PBEsol gives a bismuth substitutional on magnesium (site 2 of 2) in Mg₂O₄Si [P-3m1] (substitution level 1/12) a cell spin magnetic moment of 1 μB and a maximum local spin moment of 0.184 μB. N12 gives a neutral chlorine interstitial in Cl₆In₂RbSc [R3] (simulation box of 30 atoms) (remark: doubtful) a cell spin magnetic moment of 0.000 μB and a maximum local spin moment of 0.000 μB. rev-vdW-DF2 gives a neutral Al vacancy (site 2 of 3) in In4GaAl3N8 [Cm] (32-atom cell) (remark: doubtful: the cell, or its vacuum, may be too small for this result) a cell spin magnetic moment of 0.998 μB and a maximum local spin moment of 0.468 μB. r2SCAN+rVV10 gives a lead substitutional on gallium in Ca₃Ga₂P₄ [C2/c] (doped with 12.5% lead) a cell spin magnetic moment of 1 μB and a maximum local spin moment of 0.117 μB.